When the reaction Ir(EtCp)(chd)* + O* → Ir(cyclo[CH2CHCHCHCHCH])(EtCp)* + OH* on Ir(111) precovered with 5.0 O per nm² (1.61 nm² cell, chd: 1,3-cyclohexadiene) is calculated with rev-vdW-DF2, the d<sub>TS</sub>(C-H), breaking bond is 1.36 Å, the forming H-O bond distance at the TS is 1.22 Å, the modulus of the imaginary harmonic frequency of the transition structure on a rigid slab is 1156 cm⁻¹, the total net Bader charge of the adsorbed species in the TS geometry is -0.02 e and the zero-point energy contribution to the forward activation barrier is -0.17 eV.